When the silicon vacancy on the (103)-oriented surface of C11b-structured WSi2 terminated by both Si and W atoms (ideal bulk termination) is calculated with r2SCAN + transition-state theory with r2SCAN vibrations (remark: this method missed its lab check on pure metals' adatoms; this ideal face wouldn't be stable in equilibrium; may not be converged with the cell's size), the log10 of the surface diffusion coefficient for mass transport times layer thickness, δD_s in cm³/s, at 100 °C across [010] for the stoichiometric crystal is -48.0, the log10 of the surface diffusion coefficient for mass transport times layer thickness, δD_s in cm³/s, at 300 °C across [010] for the stoichiometric crystal is -34.4 and the log10 of the surface diffusion coefficient for mass transport times layer thickness, δD_s in cm³/s, at 400 °C across [010] for the stoichiometric crystal is -30.6.

We ran LAK on r2SCAN geometries on an O atom (of a hydroxyl; neighbours Zn at 2.10 Å (which has 4 O), Zn at 2.13 Å (4 O), In at 2.19 Å (5 O); H at 0.989 Å; 0.99 Å from the defect) at interstitial H (charge -1; as a hydroxyl; nearest metals Zn at 2.5 Å, Zn at 2.6 Å, Ga at 2.7 Å, In at 2.9 Å and Zn at 3.0 Å) in amorphous InGaZnO_x (In/Ga/Zn molar ratio 1/1/2) (remark: such values missed their lab check; a learned potential made the glass; metals trap two of the electrons, and in HSE06 such forms are almost never as stable as charge +1; includes a lasting rearrangement of the glass) and found that its ¹⁷O NMR quadrupolar coupling parameter C_Q is -5.19 MHz and its asymmetry ηQ of the quadrupole coupling tensor is 0.41.

We ran r2SCAN ΔSCF on r2SCAN+rVV10 geometries on a C atom (in C8H20N2Ti; bonded to 2 H, N and C; one of 4 alike) of the adsorbed product of the step O-H* + O-Ti(NEt2)3* → (O)2Ti(NEt2)2* + HNEt2 (earlier: Ti(NEt2)4 binds at O-H and loses NEt2 as HNEt2) on hydroxylated anatase TiO2(001) surface (4.7 terminal OH/nm²) (adsorbed at a surface density of 0.78 × 10¹⁴ per cm²) (remark: its lab check passed, but had no case like this; the real surface's full reconstruction is left out; the product may have lower forms) and found that its BE(C 1s) relative to E_vac of the surface prior to adsorption (single-line experimental calibration) is 291.01 eV.

We ran r2SCAN on Er incorporated on the In sublattice in ordered In0.25Al0.75P (space group P-43m) (atomically ordered alloy) and found that its Q_Bader(Er), q = 0 is 1.76 e.